Simulation summary

Q: What does DFT (PBEsol) give for TaAl (Pm-3m, No. 221)?
A: The average volume per atom is 16.3 Å³ per atom.

Q: What does PBEsol0 give for B1 LiF (biaxially strained by +2% in the (111) plane, cell otherwise fixed)?
A: The calculated lowest direct bandgap is 11.66 eV.
Measurements on unstrained LiF (NaCl structure, Fm-3m) find a band gap of 13.6 eV.

Task: estimate the DFT (PBEsol) result for GaAu (P4/nmm) (remark: doubtful).
Answer: average vF 8.346 10⁵ m/s

Q: What does DFT (PBEsol) give for rutile GeO2 (P42/mnm) (-2.4% biaxial strain in the (001) plane)?
A: The lowest optical-branch frequency at the BZ center (negative for an imaginary mode) is 136.6 cm^-1.

Task: estimate the DFT (PBEsol) result for 2H-AlN (-0.5% equibiaxial strain in (10-10)).
Answer: Poisson's ratio (Voigt–Reuss–Hill average) 0.259, polycrystalline longitudinal sound velocity 10.58 km s⁻¹, aggregate shear-wave velocity VS 6.036 km s⁻¹ and Debye temperature from elastic constants 914.7 K
In experiments on unstrained AlN (P63mc), the longitudinal speed of sound is 10800 m/s and the Debye temperature is 1150 K (298 K). In experiments on unstrained AlN (wurtzite, P63mc), the Poisson's ratio is 0.239 and the transverse speed of sound is 6333 m/s.

Q: What does PET-OMAD-S (machine-learned potential) give for Y3TlZn2 (P-3m1, No. 164)?
A: The compression modulus is 61 GPa.

Task: estimate the HSE06@PBE result for CuAu-ordered GaAlAs2 (P-4m2, No. 115) (-3.6% axial strain along [001] at fixed cross-section).
Answer: calculated energy band gap 1.77 eV

Task: estimate the r²SCAN+D4 result for LiAg3 (Pm-3m, No. 221) (remark: doubtful: the cell and its end members may not have kept one structure).
Answer: mixing energy relative to Li and Ag in the Fm-3m structure -96.53 meV/atom

Task: estimate the AM05 result for cubic ZnS.
Answer: calculated lowest direct bandgap 2.162 eV
In the lab, it shows a band gap of 3.68 eV (zincblende, 300 K).

Task: estimate the DFT (LDA) result for orthorhombic SiS2 (biaxially strained by +2.4% in the (100) plane, cell otherwise fixed).
Answer: calculated energy band gap 2.40 eV

Q: What does hybrid DFT (HSE06) give for CaC2-I (I4/mmm, No. 139)?
A: The calculated lowest direct bandgap is 3.665 eV.

Q: What does SCC-DFTB (tight binding) give for hcp Ag (P6_3/mmc, No. 194) (initial structure: hcp)?
A: The mean density of states in a window of roughly ±0.2 eV centred on EF is 0.342 states/eV per atom, the average vF is 11.48 10⁵ m/s and the total energy with respect to the face-centered cubic phase is 2.10 meV/atom.